Simulation summary

Within LAK with a full core hole on r²SCAN geometries, an O atom (neighbours Zn at 1.90 Å (which has 4 O), Zn at 1.91 Å (4 O), Zn at 1.94 Å (4 O), Zn at 2.36 Å (5 O)) in amorphous In-Zn oxide (In:Zn = 1:1) (defect-free, quenched sample 5, 1 eV broadening, energy scale calibrated to ZnO's measured peak) (remark: such values missed their lab check; a learned potential made the glass) is found to have an O K-edge absorption onset at a cross section of 0.25 Mb of 531.88 eV, a centroid energy of the O K-edge absorption spectrum between 528 and 548 eV of 538.65 eV, a photon energy of the 1st of 4 absorption maxima at the oxygen K edge of 534.6 eV, an O K-edge absorption peak energy (2nd of 4 peaks) of 538.3 eV, an energy of the 3rd of 4 peaks in the O K-edge XAS spectrum of 541.3 eV and a photon energy of the 4th of 4 absorption maxima at the oxygen K edge of 544.7 eV.
Within r²SCAN with half a core hole, an O atom (neighbours Ga at 1.82 Å (which has 5 O), Zn at 1.91 Å (4 O), In at 2.10 Å (6 O)) in amorphous In-Ga-Zn oxide (In:Ga:Zn = 1:1:4) (defect-free, quenched sample 6, 1 eV broadening, energy scale calibrated to ZnO's measured peak) (remark: such values missed their lab check; a learned potential made the glass) is found to have an O K-edge absorption onset at a cross section of 0.25 Mb of 532.12 eV, a centroid energy of the O K-edge absorption spectrum between 528 and 548 eV of 539.05 eV, a photon energy of the 1st of 4 absorption maxima at the oxygen K edge of 535.1 eV, an O K-edge absorption peak energy (2nd of 4 peaks) of 537.7 eV, an energy of the 3rd of 4 peaks in the O K-edge XAS spectrum of 543.8 eV and a photon energy of the 4th of 4 absorption maxima at the oxygen K edge of 547.4 eV.
An O atom (of a hydroxyl; neighbours Zn at 2.01 Å (which has 4 O), Zn at 2.06 Å (4 O), Zn at 2.10 Å (4 O); H at 0.968 Å; 0.97 Å from the defect) at interstitial H (charge +1; as a hydroxyl; nearest metals Zn at 2.6 Å, Zn at 2.6 Å, Zn at 2.7 Å, Zn at 3.1 Å and Ga at 3.4 Å) in amorphous gallium zinc oxide with an atomic Ga:Zn ratio of 1:5 (smeared by 1 eV, energy axis anchored to the peak position measured for ZnO) was studied in r²SCAN with a full core hole (remark: such values missed their lab check; a learned potential made the glass; includes a lasting rearrangement of the glass), where its O K-edge absorption onset at a cross section of 0.25 Mb equals 533.69 eV, its centroid energy of the O K-edge absorption spectrum between 528 and 548 eV equals 539.58 eV, its photon energy of the 1st of 3 absorption maxima at the oxygen K edge equals 535.7 eV, its O K-edge absorption peak energy (2nd of 3 peaks) equals 538.8 eV and its energy of the 3rd of 3 peaks in the O K-edge XAS spectrum equals 544.4 eV.
An O atom (neighbours Ga at 1.96 Å (which has 5 O), Zn at 2.04 Å (5 O), In at 2.11 Å (6 O), Ga at 2.16 Å (5 O)) in a-In–Ga–Zn–O with cation ratio In:Ga:Zn = 1:3:2 (no defects, quench #8, broadening = 1 eV, energy calibrated to expt. ZnO peak) was studied in LAK with a full core hole on r²SCAN geometries (remark: such values missed their lab check; a learned potential made the glass), where its O K-edge absorption onset at a cross section of 0.25 Mb equals 531.73 eV, its centroid energy of the O K-edge absorption spectrum between 528 and 548 eV equals 539.01 eV, its photon energy of the 1st of 4 absorption maxima at the oxygen K edge equals 534.1 eV, its O K-edge absorption peak energy (2nd of 4 peaks) equals 539.7 eV, its energy of the 3rd of 4 peaks in the O K-edge XAS spectrum equals 543.1 eV and its photon energy of the 4th of 4 absorption maxima at the oxygen K edge equals 546.4 eV.
An O atom (neighbours Ga at 1.87 Å (which has 4 O), Zn at 1.95 Å (4 O), Zn at 2.01 Å (5 O), Zn at 2.43 Å (5 O)) in amorphous InGaZnO$_4$ quenched at 270 K/ps (no defects, quench #6, broadening = 1 eV, energy calibrated to expt. ZnO peak) was studied in r²SCAN with half a core hole (remark: such values missed their lab check; a learned potential made the glass), where its O K-edge absorption onset at a cross section of 0.25 Mb equals 532.16 eV, its centroid energy of the O K-edge absorption spectrum between 528 and 548 eV equals 538.68 eV and its photon energy at the only peak of the oxygen K-edge X-ray absorption spectrum equals 535.3 eV.
Within r²SCAN with a full core hole, an O atom (neighbours Ga at 1.84 Å (which has 4 O), In at 2.05 Å (5 O), Zn at 2.06 Å (5 O)) in a-In–Ga–Zn–O with cation ratio In:Ga:Zn = 1:4:1 (quenched sample #6, defects: none, rearranged to lower energy, broadening: 1 eV, energy calibration: measured ZnO peak) (remark: such values missed their lab check; a learned potential made the glass) is found to have an O K-edge absorption onset at a cross section of 0.25 Mb of 531.62 eV, a centroid energy of the O K-edge absorption spectrum between 528 and 548 eV of 538.73 eV, a photon energy of the 1st of 3 absorption maxima at the oxygen K edge of 534.7 eV, an O K-edge absorption peak energy (2nd of 3 peaks) of 539.8 eV and an energy of the 3rd of 3 peaks in the O K-edge XAS spectrum of 545.6 eV.
An O atom (neighbours In at 1.99 Å (which has 4 O), In at 2.12 Å (5 O), In at 2.13 Å (6 O)) in a-In–Ga–Zn–O with cation ratio In:Ga:Zn = 3:1:1 (no defects, quench #6, broadening = 1 eV, energy calibrated to expt. ZnO peak) was studied in LAK with a full core hole on r²SCAN geometries (remark: such values missed their lab check; a learned potential made the glass), where its O K-edge absorption onset at a cross section of 0.25 Mb equals 531.11 eV, its centroid energy of the O K-edge absorption spectrum between 528 and 548 eV equals 538.33 eV, its photon energy of the 1st of 3 absorption maxima at the oxygen K edge equals 533.8 eV, its O K-edge absorption peak energy (2nd of 3 peaks) equals 537.8 eV and its energy of the 3rd of 3 peaks in the O K-edge XAS spectrum equals 545.4 eV.
Within r²SCAN with a full core hole, an O atom (of a hydroxyl; neighbours Zn at 1.94 Å (which has 4 O), Zn at 1.99 Å (5 O), Zn at 2.07 Å (5 O); H at 0.991 Å; 0.99 Å from the defect) at interstitial H (charge +1; as a hydroxyl; nearest metals Zn at 2.3 Å, Zn at 2.4 Å, Zn at 2.5 Å, Ga at 2.8 Å and Zn at 2.8 Å) in a-In–Ga–Zn–O with cation ratio In:Ga:Zn = 1:3:6 (smeared by 1 eV, energy axis anchored to the peak position measured for ZnO) (remark: such values missed their lab check; a learned potential made the glass) is found to have an O K-edge absorption onset at a cross section of 0.25 Mb of 534.04 eV, a centroid energy of the O K-edge absorption spectrum between 528 and 548 eV of 539.78 eV, a photon energy of the 1st of 2 absorption maxima at the oxygen K edge of 537.1 eV and an O K-edge absorption peak energy (2nd of 2 peaks) of 539.3 eV.
An O atom (of a hydroxyl; neighbours Ga at 1.87 Å (which has 4 O), In at 2.18 Å (6 O); H at 1.028 Å; 1.03 Å from the defect) at interstitial H (charge +1; as a hydroxyl; nearest metals Ga at 2.3 Å, Zn at 2.5 Å, Ga at 2.7 Å, In at 2.7 Å and Ga at 3.0 Å) in a-In–Ga–Zn–O with cation ratio In:Ga:Zn = 3:2:1 (smeared by 1 eV, energy axis anchored to the peak position measured for ZnO) was studied in LAK with a full core hole on r²SCAN geometries (remark: such values missed their lab check; a learned potential made the glass), where its O K-edge absorption onset at a cross section of 0.25 Mb equals 533.54 eV, its centroid energy of the O K-edge absorption spectrum between 528 and 548 eV equals 539.63 eV, its photon energy of the 1st of 2 absorption maxima at the oxygen K edge equals 535.1 eV and its O K-edge absorption peak energy (2nd of 2 peaks) equals 540.2 eV.
An O atom (neighbours Ga at 1.91 Å (which has 4 O), Ga at 1.98 Å (4 O), In at 2.19 Å (5 O), In at 2.26 Å (6 O); 2.0 Å from the defect) at an O vacancy (charge +2; the missing O was bonded to 1 In and 2 Ga; nearest metals Ga at 1.8 Å, In at 2.4 Å, Ga at 2.7 Å, Ga at 3.2 Å and In at 3.6 Å) in a-In–Ga–Zn–O with cation ratio In:Ga:Zn = 1:1:2 (smeared by 1 eV, energy axis anchored to the peak position measured for ZnO) was studied in r²SCAN with a full core hole (remark: such values missed their lab check; a learned potential made the glass), where its O K-edge absorption onset at a cross section of 0.25 Mb equals 532.64 eV, its centroid energy of the O K-edge absorption spectrum between 528 and 548 eV equals 538.58 eV, its photon energy of the 1st of 2 absorption maxima at the oxygen K edge equals 534.2 eV and its O K-edge absorption peak energy (2nd of 2 peaks) equals 538.1 eV.
An O atom (neighbours Zn at 1.97 Å (which has 4 O), In at 2.09 Å (5 O), In at 2.17 Å (6 O), In at 2.28 Å (5 O)) in amorphous indium zinc oxide with an atomic In:Zn ratio of 1:2 (no defects, quench #6, broadening = 1 eV, energy calibrated to expt. ZnO peak) was studied in r²SCAN with a full core hole (remark: such values missed their lab check; a learned potential made the glass), where its O K-edge absorption onset at a cross section of 0.25 Mb equals 531.60 eV, its centroid energy of the O K-edge absorption spectrum between 528 and 548 eV equals 538.51 eV, its photon energy of the 1st of 2 absorption maxima at the oxygen K edge equals 533.0 eV and its O K-edge absorption peak energy (2nd of 2 peaks) equals 537.7 eV.
Within r²SCAN with half a core hole, an O atom (of a hydroxyl; neighbours Ga at 1.84 Å (which has 4 O), In at 2.15 Å (6 O); H at 0.987 Å; 0.99 Å from the defect) at interstitial H (charge +1; as a hydroxyl; nearest metals Ga at 2.2 Å, Ga at 2.5 Å, In at 2.6 Å, Ga at 2.8 Å and Ga at 3.0 Å) in amorphous indium gallium oxide with an atomic In:Ga ratio of 1:5 (smeared by 1 eV, energy axis anchored to the peak position measured for ZnO) (remark: such values missed their lab check; a learned potential made the glass) is found to have an O K-edge absorption onset at a cross section of 0.25 Mb of 534.20 eV, a centroid energy of the O K-edge absorption spectrum between 528 and 548 eV of 540.54 eV, a photon energy of the 1st of 3 absorption maxima at the oxygen K edge of 535.8 eV, an O K-edge absorption peak energy (2nd of 3 peaks) of 540.3 eV and an energy of the 3rd of 3 peaks in the O K-edge XAS spectrum of 546.8 eV.
An O atom (neighbours In at 2.08 Å (which has 5 O), In at 2.11 Å (5 O), In at 2.27 Å (6 O), In at 2.27 Å (5 O)) in amorphous In-Zn oxide (In:Zn = 5:1) (defect-free, quenched sample 2, 1 eV broadening, energy scale calibrated to ZnO's measured peak) was studied in r²SCAN with a full core hole (remark: such values missed their lab check; a learned potential made the glass), where its O K-edge absorption onset at a cross section of 0.25 Mb equals 531.77 eV, its centroid energy of the O K-edge absorption spectrum between 528 and 548 eV equals 538.37 eV, its photon energy of the 1st of 3 absorption maxima at the oxygen K edge equals 533.7 eV, its O K-edge absorption peak energy (2nd of 3 peaks) equals 535.8 eV and its energy of the 3rd of 3 peaks in the O K-edge XAS spectrum equals 537.9 eV.
Within LAK with a full core hole on r²SCAN geometries, an O atom (neighbours Ga at 1.98 Å (which has 4 O), Zn at 2.11 Å (4 O), In at 2.12 Å (5 O), Ga at 2.22 Å (5 O); 2.39 Å from the defect) at an O vacancy (charge 0; the missing O was bonded to 3 In and 1 Ga; nearest metals In at 1.5 Å, Ga at 1.8 Å, In at 2.3 Å, In at 2.4 Å and Zn at 3.0 Å) in a-In–Ga–Zn–O with cation ratio In:Ga:Zn = 3:1:2 (smeared by 1 eV, energy axis anchored to the peak position measured for ZnO) (remark: such values missed their lab check; a learned potential made the glass; it may ionize in a larger cell) is found to have an O K-edge absorption onset at a cross section of 0.25 Mb of 531.13 eV, a centroid energy of the O K-edge absorption spectrum between 528 and 548 eV of 538.44 eV, a photon energy of the 1st of 3 absorption maxima at the oxygen K edge of 535.1 eV, an O K-edge absorption peak energy (2nd of 3 peaks) of 537.7 eV and an energy of the 3rd of 3 peaks in the O K-edge XAS spectrum of 545.7 eV.
An O atom (neighbours Zn at 2.11 Å (which has 5 O), In at 2.11 Å (5 O), Zn at 2.12 Å (5 O), In at 2.21 Å (6 O)) in a-In–Ga–Zn–O with cation ratio In:Ga:Zn = 5:1:3 (no defects, quench #5, broadening = 1 eV, energy calibrated to expt. ZnO peak) was studied in r²SCAN with half a core hole (remark: such values missed their lab check; a learned potential made the glass), where its O K-edge absorption onset at a cross section of 0.25 Mb equals 531.07 eV, its centroid energy of the O K-edge absorption spectrum between 528 and 548 eV equals 538.41 eV, its photon energy of the 1st of 3 absorption maxima at the oxygen K edge equals 534.2 eV, its O K-edge absorption peak energy (2nd of 3 peaks) equals 537.7 eV and its energy of the 3rd of 3 peaks in the O K-edge XAS spectrum equals 546.5 eV.
An O atom (neighbours Ga at 1.84 Å (which has 4 O), Ga at 1.85 Å (4 O), Zn at 2.10 Å (4 O)) in amorphous Ga-Zn oxide (Ga:Zn = 5:1) (defect-free, quenched sample 2, 1 eV broadening, energy scale calibrated to ZnO's measured peak) was studied in r²SCAN with half a core hole (remark: such values missed their lab check; a learned potential made the glass), where its O K-edge absorption onset at a cross section of 0.25 Mb equals 532.73 eV, its centroid energy of the O K-edge absorption spectrum between 528 and 548 eV equals 539.05 eV, its photon energy of the 1st of 3 absorption maxima at the oxygen K edge equals 535.0 eV, its O K-edge absorption peak energy (2nd of 3 peaks) equals 537.5 eV and its energy of the 3rd of 3 peaks in the O K-edge XAS spectrum equals 543.2 eV.
Within r²SCAN with a full core hole, an O atom (neighbours In at 2.05 Å (which has 5 O), In at 2.07 Å (6 O), In at 2.08 Å (5 O)) in a-In–Ga–Zn–O with cation ratio In:Ga:Zn = 5:1:6 (no defects, quench #5, broadening = 1 eV, energy calibrated to expt. ZnO peak) (remark: such values missed their lab check; a learned potential made the glass) is found to have an O K-edge absorption onset at a cross section of 0.25 Mb of 531.37 eV, a centroid energy of the O K-edge absorption spectrum between 528 and 548 eV of 538.34 eV, a photon energy of the 1st of 4 absorption maxima at the oxygen K edge of 533.1 eV, an O K-edge absorption peak energy (2nd of 4 peaks) of 535.1 eV, an energy of the 3rd of 4 peaks in the O K-edge XAS spectrum of 537.8 eV and a photon energy of the 4th of 4 absorption maxima at the oxygen K edge of 540.1 eV.
An O atom (neighbours Ga at 1.82 Å (which has 4 O), Zn at 1.87 Å (4 O), Zn at 1.93 Å (4 O)) in amorphous gallium zinc oxide with an atomic Ga:Zn ratio of 2:1 (no defects, quench #7, broadening = 1 eV, energy calibrated to expt. ZnO peak) was studied in LAK with a full core hole on r²SCAN geometries (remark: such values missed their lab check; a learned potential made the glass), where its O K-edge absorption onset at a cross section of 0.25 Mb equals 532.17 eV, its centroid energy of the O K-edge absorption spectrum between 528 and 548 eV equals 538.79 eV, its photon energy of the 1st of 2 absorption maxima at the oxygen K edge equals 535.0 eV and its O K-edge absorption peak energy (2nd of 2 peaks) equals 538.2 eV.
An O atom (neighbours Ga at 1.88 Å (which has 4 O), Zn at 1.94 Å (4 O), Zn at 1.95 Å (4 O), Ga at 2.32 Å (5 O)) in amorphous gallium zinc oxide with an atomic Ga:Zn ratio of 1:1 (no defects, quench #5, broadening = 1 eV, energy calibrated to expt. ZnO peak) was studied in r²SCAN with half a core hole (remark: such values missed their lab check; a learned potential made the glass), where its O K-edge absorption onset at a cross section of 0.25 Mb equals 532.44 eV, its centroid energy of the O K-edge absorption spectrum between 528 and 548 eV equals 539.16 eV, its photon energy of the 1st of 3 absorption maxima at the oxygen K edge equals 534.5 eV, its O K-edge absorption peak energy (2nd of 3 peaks) equals 540.5 eV and its energy of the 3rd of 3 peaks in the O K-edge XAS spectrum equals 543.1 eV.
Within LAK with a full core hole on r²SCAN geometries, an O atom (neighbours Ga at 2.02 Å (which has 4 O), In at 2.10 Å (5 O), Ga at 2.20 Å (5 O), In at 2.23 Å (5 O); 2.4 Å from the defect) at an O vacancy (charge 0; the missing O was bonded to 3 In and 1 Ga; nearest metals Ga at 1.8 Å, In at 2.0 Å, In at 2.0 Å, In at 2.8 Å and In at 3.6 Å) in amorphous indium gallium oxide with an atomic In:Ga ratio of 1:2 (smeared by 1 eV, energy axis anchored to the peak position measured for ZnO) (remark: such values missed their lab check; a learned potential made the glass) is found to have an O K-edge absorption onset at a cross section of 0.25 Mb of 531.48 eV, a centroid energy of the O K-edge absorption spectrum between 528 and 548 eV of 538.23 eV, a photon energy of the 1st of 4 absorption maxima at the oxygen K edge of 533.1 eV, an O K-edge absorption peak energy (2nd of 4 peaks) of 537.4 eV, an energy of the 3rd of 4 peaks in the O K-edge XAS spectrum of 540.8 eV and a photon energy of the 4th of 4 absorption maxima at the oxygen K edge of 544.3 eV.
Within LAK with a full core hole on r²SCAN geometries, an O atom (neighbours In at 2.14 Å (which has 5 O), In at 2.17 Å (6 O), In at 2.19 Å (5 O), In at 2.25 Å (5 O); 2.91 Å from the defect) at an O vacancy (charge +2; the missing O was bonded to 2 In and 2 Zn; nearest metals Zn at 2.0 Å, In at 2.2 Å, Zn at 2.3 Å, In at 2.4 Å and In at 3.6 Å) in amorphous indium zinc oxide with an atomic In:Zn ratio of 2:1 (smeared by 1 eV, energy axis anchored to the peak position measured for ZnO) (remark: such values missed their lab check; a learned potential made the glass; includes a lasting rearrangement of the glass) is found to have an O K-edge absorption onset at a cross section of 0.25 Mb of 531.56 eV, a centroid energy of the O K-edge absorption spectrum between 528 and 548 eV of 538.27 eV, a photon energy of the 1st of 4 absorption maxima at the oxygen K edge of 532.8 eV, an O K-edge absorption peak energy (2nd of 4 peaks) of 536.5 eV, an energy of the 3rd of 4 peaks in the O K-edge XAS spectrum of 540.5 eV and a photon energy of the 4th of 4 absorption maxima at the oxygen K edge of 544.2 eV.
Within r²SCAN with half a core hole, an O atom (neighbours Ga at 1.84 Å (which has 4 O), Zn at 2.00 Å (4 O), In at 2.14 Å (6 O), In at 2.36 Å (6 O)) in amorphous In-Ga-Zn oxide (In:Ga:Zn = 2:1:3) (defect-free, quenched sample 5, 1 eV broadening, energy scale calibrated to ZnO's measured peak) (remark: such values missed their lab check; a learned potential made the glass) is found to have an O K-edge absorption onset at a cross section of 0.25 Mb of 532.19 eV, a centroid energy of the O K-edge absorption spectrum between 528 and 548 eV of 538.70 eV, a photon energy of the 1st of 3 absorption maxima at the oxygen K edge of 534.2 eV, an O K-edge absorption peak energy (2nd of 3 peaks) of 537.6 eV and an energy of the 3rd of 3 peaks in the O K-edge XAS spectrum of 540.8 eV.
An O atom (neighbours Ga at 1.86 Å (which has 5 O), Zn at 1.89 Å (5 O), Zn at 1.90 Å (4 O); 3.94 Å from the defect) at an O vacancy (charge +2; the missing O was bonded to 3 In and 1 Zn; nearest metals Zn at 2.0 Å, In at 2.2 Å, In at 2.6 Å, Zn at 2.8 Å and In at 3.2 Å) in amorphous In-Ga-Zn oxide (In:Ga:Zn = 2:1:2) (1 eV broadening, energy scale calibrated to ZnO's measured peak) was studied in r²SCAN with a full core hole (remark: such values missed their lab check; a learned potential made the glass), where its O K-edge absorption onset at a cross section of 0.25 Mb equals 532.12 eV, its centroid energy of the O K-edge absorption spectrum between 528 and 548 eV equals 539.03 eV, its photon energy of the 1st of 6 absorption maxima at the oxygen K edge equals 534.5 eV, its O K-edge absorption peak energy (2nd of 6 peaks) equals 536.5 eV, its energy of the 3rd of 6 peaks in the O K-edge XAS spectrum equals 538.9 eV and its photon energy of the 4th of 6 absorption maxima at the oxygen K edge equals 541.5 eV.
An O atom (neighbours Ga at 1.97 Å (which has 5 O), Zn at 2.06 Å (5 O), In at 2.17 Å (6 O), In at 2.20 Å (5 O)) in a-In–Ga–Zn–O with cation ratio In:Ga:Zn = 4:2:3 (no defects, quench #6, broadening = 1 eV, energy calibrated to expt. ZnO peak) was studied in r²SCAN with a full core hole (remark: such values missed their lab check; a learned potential made the glass), where its O K-edge absorption onset at a cross section of 0.25 Mb equals 531.84 eV, its centroid energy of the O K-edge absorption spectrum between 528 and 548 eV equals 538.80 eV, its photon energy of the 1st of 3 absorption maxima at the oxygen K edge equals 534.2 eV, its O K-edge absorption peak energy (2nd of 3 peaks) equals 538.2 eV and its energy of the 3rd of 3 peaks in the O K-edge XAS spectrum equals 540.8 eV.